Simulation summary

Calculations on Cs$_{2}$ZrCl$_{6}$ [No. 164] with HSE12+SOC (remark: doubtful) yield a directionally averaged hole effective mass (harmonic mean) of 4.237 m₀.